Calculated properties

GaAl₂BAs₄ (P3m1, trigonal) by WC (remark: doubtful: the gap is so narrow that the bands may be crossed or inverted) -> computed band gap 0.1 eV
CsScGeBr₆ (P312, trigonal), under +1.5% shear between [112̄0] and [0001] by HSE -> computed band gap 3.9 eV